## Al4NP2Sb [P3m1]
hybrid DFT (HSE06) results
volume: 19.6 Å³/atom

## SnLa2CaO [P4/mmm]
SevenNet-l3i5 (machine-learned potential) results
volume: 25.0 Å³/atom